rev-vdW-DF2 run on CCHCHCHCH(C)O(ads) on Ru(10-11) finished: net Bader charge on the adsorbate = -1.66 e, work function change on adsorption (one adsorbate per 0.93 nm²) = -0.40 eV, highest harmonic wavenumber of the adsorbate = 3024 cm-1
r²SCAN molecular dynamics run on Si in Fd-3m, No. 227, Si primary knock-on atom (PKA), bonded to 4 Si, 144-atom cell at 0 K, kicked along [-0.46 -1 -0.53], 60° from pointing at a bonded neighbour, on a line that passes 0.8 Å from the Si atom 4.4 Å ahead finished: farthest excursion of the struck atom (after a recoil of 6.91 eV) = 2.19 Å, farthest excursion of the struck atom (after a recoil of 8.29 eV) = 2.55 Å, farthest excursion of the struck atom (after a recoil of 9.95 eV) = 2.96 Å, farthest excursion of the struck atom (after a recoil of 11.9 eV) = 3.62 Å, farthest excursion of the struck atom (after a recoil of 13.1 eV) = 5.09 Å, farthest excursion of the struck atom (after a recoil of 14.3 eV) = 5.16 Å
RPBE on r²SCAN+rVV10 geometries run on single Cs atom on suspended single-layer 1T-PtSe2 with one V_Se in the top face (remark: the same calculation in r2SCAN+rVV10 missed its lab check) finished: binding energy (at its deepest site, against the free atom, positive if bound) = 2.33 eV, energy relative to the free atom (at the transition state for passing through) = 2.95 eV, energy relative to an adatom on the pristine sheet (at its deepest site) = -0.79 eV, energy relative to an adatom on the pristine sheet (at the transition state for passing through) = 4.50 eV
PBEsol on r²SCAN+rVV10 geometries run on free-standing α-Al2O3(11-20) slab (corundum, R-3c) with 6 cation layers, indexed on a 4.8 × 4.8 × 13.0 Å cell, with 4 HF taken up on each face per 36 Å² cell (remark: not checked against measurements; some molecules are loosely bound and turn easily; sensitive to the arrangement of H) finished: magnitude of the difference between its faces' vacuum levels = 0.01 eV
hybrid DFT (HSE06) run on an As dangling bond (backed by one As, one Ga and one In) near the interface of Al2O3 on As-terminated In0.5Ga0.5As(001), 1.4 Å into the In0.5Ga0.5As from interface 2, the lower As-terminated (001) face of In0.5Ga0.5As against Al2O3, total charge 0, reaction: among the atoms of As• + HF, a step that breaks As-H and forms As-H (remark: one path at one site in one model; a more direct path may be much lower; the dangling bond's spin starts on another atom; more than one step, with one saddle converged; the products have a lower arrangement; not checked against measurements) finished: reverse barrier = 2.17 eV
RPBE ΔSCF on r²SCAN+rVV10 geometries run on Mo(110) (clean surface), O atom (bonded to C, and to 2 Mo of the surface; one of 2 alike) of intact adsorbed CoCp(CO)2, coverage 0.89 per nm² (remark: not checked against measurements) finished: core-level O 1s binding-energy shift (relative to O bonded to C in gaseous CoCp(CO)2, after adding the adsorbate-free surface's work function) = -3.14 eV
PBEsol on HSE06 geometries run on α-quartz O2Si, Mg(Si)–N(O), charge +1, spin 1, about C1 symmetry, nucleus: O with 2 Si at 1.60 to 1.64 Å, 2.82 Å from the atom with the most spin finished: isotropic ¹⁷O hyperfine coupling a = -4.56 MHz, axial ¹⁷O hyperfine coupling b (A∥ = a + 2b) = -0.90 MHz, quadrupole coupling eQVzz/h of ¹⁷O = -5.86 MHz, net spin on the atom (in its Voronoi cell) = 0.012 electrons
LAK run on InLaPt4 in F-43m, No. 216, r2SCAN structure finished: ballistic conductance per area (across the (001) plane) = 0.355 ×10¹⁵ S/m², ballistic conductance per area (across the (110) plane) = 0.366 ×10¹⁵ S/m², ballistic conductance per area (across the (111) plane) = 0.361 ×10¹⁵ S/m²